Calculated properties

junction between GaAs and GaAs0.5625P0.4375, coherently strained to (001)-oriented GaAs; HSE06 + SOC; electron barrier from the first layer into the second: 0.246 eV; hole barrier from the first layer into the second: 0.122 eV; calculated first layer's gap: 1.30 eV; calculated second layer's gap: 1.67 eV
junction between In0.8125Ga0.1875As and In0.6875Al0.125Ga0.1875As0.75Sb0.25, coherently strained to (001)-oriented In0.625Al0.375As; HSE06 + SOC; electron barrier from the first layer into the second: 0.251 eV; hole barrier from the first layer into the second: -0.226 eV; calculated first layer's gap: 0.412 eV; calculated second layer's gap: 0.437 eV
junction between Al0.5625Ga0.4375Sb and InAs, coherently strained to (001)-oriented InAs0.9375Sb0.0625; HSE06 + SOC; electron barrier from the first layer into the second: -1.33 eV; hole barrier from the first layer into the second: 0.351 eV; calculated first layer's gap: 1.23 eV; calculated second layer's gap: 0.254 eV
junction between SrZr0.75Sn0.25O3 and BaZrO3, coherently strained to (001)-oriented SrZr0.75Sn0.25O3; a dielectric-dependent hybrid + SOC (remark: this method failed a lab check: barrier for electrons); electron barrier from the first layer into the second: -0.782 eV
Zn0.25Cd0.75Te/Hg0.6875Cd0.3125Te on MgTe(001); HSE06 + SOC; electron barrier from the first layer into the second: -0.897 eV; hole barrier from the first layer into the second: -0.360 eV; calculated first layer's gap: 1.35 eV; calculated second layer's gap: 0.0917 eV
GaAs0.375P0.625/Al0.1875Ga0.8125As on GaAs(001); HSE06 + SOC; electron barrier from the first layer into the second: -0.0913 eV; hole barrier from the first layer into the second: -0.0564 eV; calculated first layer's gap: 1.68 eV; calculated second layer's gap: 1.53 eV
junction between In0.875Ga0.125P and In0.4375Ga0.5625P, coherently strained to (001)-oriented GaAs; HSE06 + SOC; electron barrier from the first layer into the second: 0.323 eV; hole barrier from the first layer into the second: 0.139 eV; calculated first layer's gap: 1.49 eV; calculated second layer's gap: 1.95 eV
junction between Ge0.875Sn0.125 and Si0.53125Ge0.46875, coherently strained to (001)-oriented Ge0.9Sn0.1; HSE06 + SOC; electron barrier from the first layer into the second: -0.233 eV; hole barrier from the first layer into the second: 0.327 eV; calculated first layer's gap: 0.280 eV; calculated second layer's gap: 0.374 eV
In0.125Ga0.875P/In0.5Ga0.5P on In0.125Ga0.875P(001); HSE06 + SOC; electron barrier from the first layer into the second: -0.0618 eV; hole barrier from the first layer into the second: -0.146 eV; calculated first layer's gap: 2.19 eV; calculated second layer's gap: 1.98 eV
junction between SrHfO3 and KNb0.5Sb0.5O3, coherently strained to (001)-oriented KNbO3; a dielectric-dependent hybrid + SOC (remark: this method failed a lab check: barrier for electrons); electron barrier from the first layer into the second: -1.93 eV
junction between AlSb and InAs0.8125Sb0.1875, coherently strained to (110)-oriented InAs; HSE06 + SOC; electron barrier from the first layer into the second: -1.24 eV; hole barrier from the first layer into the second: 0.0125 eV; calculated first layer's gap: 1.36 eV; calculated second layer's gap: 0.136 eV
Ge/Si0.28125Ge0.71875 on Si(110); HSE06 + SOC; electron barrier from the first layer into the second: -0.0221 eV; hole barrier from the first layer into the second: 0.318 eV; calculated first layer's gap: 0.173 eV; calculated second layer's gap: 0.469 eV